Computed values

Q: What does r2SCAN+rVV10 give for H2 adsorbed on a-SiO2 (4.1 OH/nm²) bearing O-Co(CO)2* formed by O-H* + CpCo(CO)2 → O-Co(CO)2* + CpH (1.45 nm² supercell) (remark: one patch of a glass that a learned potential made; the precursor's own reaction is doubtful; the slab has a lower form)?
A: The shortest H–O distance between the molecule and the surface (H in the molecule, O in the surface) is 2.82 Å and the net charge of the adsorbed molecule by Bader charge analysis is 0.00 e.